Calculated properties

Within SG4, NbNi2 [Fmmm] is found to have a mean density of states in a window of roughly ±0.4 eV centred on E_F of 0.619 states/eV per atom.
Zr6AgIn [Pm-3] was studied in LDA, where its mean density of states in a window of roughly ±0.4 eV centred on E_F equals 0.926 states/eV per atom.
LaLuCo2Si2 [Imma, No. 74] (+2.4% uniaxial strain along [100], other dimensions held) was studied in r²SCAN+rVV10+SOC, where its mean density of states in a window of roughly ±0.4 eV centred on E_F equals 0.536 states/eV per atom.
La3LuNa4O4 [I4mm, No. 107] was studied in r2SCAN, where its mean density of states in a window of roughly ±0.4 eV centred on E_F equals 0.401 states/eV per atom.
Sc3GaN [Pm-3m] was studied in rSCAN, where its mean density of states in a window of roughly ±0.4 eV centred on E_F equals 0.427 states/eV per atom.
Within optB86b-vdW, SrPdMnSi2 [F222] is found to have a mean density of states in a window of roughly ±0.4 eV centred on E_F of 0.700 states/eV per atom, a spin polarization near E_F of -5.30 % and a highest spin magnetic moment among all atomic sites of 2.553 Bohr magnetons.
Co5Al [Amm2] was studied in HSE06 (remark: doubtful: it relaxed to a cell whose proportions differ from the given one's by over 8%), where its mean density of states in a window of roughly ±0.4 eV centred on E_F equals 0.315 states/eV per atom, its spin polarization near E_F equals -25.43 % and its highest spin magnetic moment among all atomic sites equals 2.128 Bohr magnetons.
Within PBEsol, Ga5Al3N7Sb [P3m1, No. 156] is found to have a mean density of states in a window of roughly ±0.4 eV centred on E_F of 0.081 states/eV per atom.
Sc3Ti3Ru2Al4 [I4/mmm] was studied in HISS, where its mean density of states in a window of roughly ±0.4 eV centred on E_F equals 0.453 states/eV per atom.
Within rev-vdW-DF2, SrAgIBr5 [P1, No. 1] is found to have a mean density of states in a window of roughly ±0.4 eV centred on E_F of 0.320 states/eV per atom.
Within HSE06, YNb2Ru3 [P4/mmm, No. 123] is found to have a mean density of states in a window of roughly ±0.4 eV centred on E_F of 0.487 states/eV per atom.
Within r2SCAN, Co6Zn3Si2Ge [Cmmm, No. 65] is found to have a mean density of states in a window of roughly ±0.4 eV centred on E_F of 0.539 states/eV per atom.
NbPd2 [Fmmm] was studied in WC, where its mean density of states in a window of roughly ±0.4 eV centred on E_F equals 0.697 states/eV per atom.
Within r2SCAN, BaGaSi [P-6m2, No. 187] is found to have a mean density of states in a window of roughly ±0.4 eV centred on E_F of 0.423 states/eV per atom and a maximum zone-centre vibrational frequency of the computational cell of 350.1 1/cm.
ScTiAg4 [P4/mmm, No. 123] was studied in rVV10, where its mean density of states in a window of roughly ±0.4 eV centred on E_F equals 0.526 states/eV per atom, its spin polarization near E_F equals 12.16 % and its highest spin magnetic moment among all atomic sites equals 0.457 Bohr magnetons.
Within LDA, Pd4Ni [C2/m] is found to have a mean density of states in a window of roughly ±0.4 eV centred on E_F of 1.603 states/eV per atom, a spin polarization near E_F of -29.12 % and a highest spin magnetic moment among all atomic sites of 0.844 Bohr magnetons.